Simulation summary

DFT-PBEsol gives cadmium incorporated on the indium sublattice (CdIn) in ZB indium arsenide (defect charge of -1) (remark: the host's gap nearly or wholly closes in this functional) a direction-independent on-site spring constant k of cadmium of 5.9 eV/Å².